crystal & space group & method & volume [Å³/atom] \\
\hline
tetragonal CuHg3 & No. 139 & r2SCAN+SOC & 19.6 \\